formula & space group & theory & remark & result \\
\hline
BaBi & P-6m2 & r2SCAN+D3(BJ) & - & calculated band-gap energy 0.0 eV \\
Hg4Sn3PbS4 & P3m1 & r2SCAN & doubtful: it relaxed to a cell whose proportions differ from the given one's by over 8% & heat of formation -0.3 eV atom⁻¹ \\